Computed values

According to r2SCAN with spin–orbit coupling, cubic InNaFr2Br6 (Fm-3m) has a split-off energy Δso of 0.30 eV.